First-principles data

W substituting for In (site 3 of 3) in In3GaO6 (R3) (1 in 12) was studied in AM05 (remark: doubtful: it includes the strain energy of another functional's geometry), where its substitution energy equals 1.0 eV.
Within DFT (PBEsol), the (110) surface plane of chalcopyrite cadmium tin arsenide (4.3 Å film) is found to have a conduction band minimum below the vacuum level of 4.2 eV. Measurements on CdSnAs2 (I-42d) find an electron affinity of 4.9 eV.